With r2SCAN, we obtain for oxygen vacancy with incorporated fluorine near the interface between amorphous HfO2 and the amorphous InGaZn4O7 beneath it (6.7 angstroms inside the InGaZn4O7 (amorphous) from interface 1) (remark: one site in one model; a lower structure may be missing; not checked against measurements) a fluorine binding energy with respect to interstitial F 6.1 Å into amorphous InGaZn4O7 (positive = bound), Fermi level at the valence-band maximum of amorphous InGaZn4O7 of 0.88 eV, a binding energy (positive if bound) relative to interstitial F 6.1 Å into the amorphous InGaZn4O7, Fermi level at mid-gap of amorphous InGaZn4O7 of 0.88 eV and a binding energy of F relative to interstitial F at 6.1 Å into the amorphous InGaZn4O7, positive for bound, E_F at the a-InGaZn4O7 CBM of 0.88 eV.